formula & symmetry & case & functional & remark & result \\
\hline
Hf-Au-Al compound HfAuAl & F-43m & - & MS2 & - & conduction-band effective mass 0.30 m_0 \\
In$_{3}$Ga$_{2}$As$_{4}$P & Cm & - & r2SCAN+D3(BJ) & - & conduction-band effective mass 0.04 m_0 \\
ordered Hg$_{0.8}$Mg$_{0.2}$S & R-3m & - & N12 & - & mean atomic volume 20.1 Å3/atom \\
Ta-Zr-Ga compound TaZr$_{3}$Ga$_{2}$ & Fmm2 & - & DFT-PBEsol & - & bulk modulus K 135 GPa \\
Mg$_{2}$Sc$_{3}$AlO$_{8}$ (magnesium scandium aluminum oxide) & R-3m & - & DFT-PBEsol & - & conduction-band effective mass 1.00 m_0 \\
FrBe$_{2}$BO$_{3}$F$_{2}$ & R32 & - & DFT-r2SCAN & - & formation energy from the elements -3.02 eV/atom \\
Y-Zn-Ga compound Y$_{4}$ZnGa$_{3}$ & P4/mmm & - & DFT-r2SCAN & - & phonon-limited in-plane resistivity ρ$_{ab}$ at 300 K 30.70 μΩ·cm; phonon resistivity ρ$_{ph}$ parallel to c at T = 300 K 28.59 μΩ·cm; λ$_{e}$-ph 0.273; conduction-electron mean free path at 300 K 8.156 nm \\
MoCu3 & P63/mmc & on the lattice of MoIr3 & DFT-PBEsol & doubtful: the average over energy may be far from the value at the Fermi level itself, and can even change the other way & mean density of states in a window of roughly ±0.2 eV centred on E$_{F}$ 0.969 states/eV per atom \\
Li$_{3}$TaSe$_{3}$S & Cm & - & DFT-HSE06 & - & calculated minimum vertical band gap 3.331 eV \\
TiMo7 & P4/mmm & -3% biaxial strain in the (001) plane, other dimensions held & HISS & - & strain energy per atom 62.94 meV per atom; average in-plane stress (σ$_{xx}$ + σ$_{yy}$)/2 (tensile > 0) -23.28 GPa \\
CaSnO$_{3}$ (calcium tin oxide) & R-3 & (0001) in-plane biaxial strain of +2%, no out-of-plane cell relaxation & HSE06+BSE & - & n at 589 nm including e–h interaction 2.047 \\
Fe-V compound FeV & Pm-3m & biaxial ε$_{∥}$ = -3%, (001) plane & DFT-HSE06 & doubtful & calculated energy band gap 0.00 eV \\
Y$_{6}$WO$_{12}$ (yttrium tungsten oxide) & R-3 & - & DFT-HSE06 & - & calculated energy band gap 4.70 eV \\
SrLa2HfO6 & R3 & - & mBEEF & - & mean atomic volume 15.9 Å3/atom \\
La-Ag-Cu compound La$_{2}$AgCu & Amm2 & - & DFT-HSE06 & - & mean atomic volume 27.6 Å3/atom \\
AuCu$_{2}$PS$_{4}$ & I-42m & - & DFT (LDA) & - & calculated energy band gap 0.86 eV \\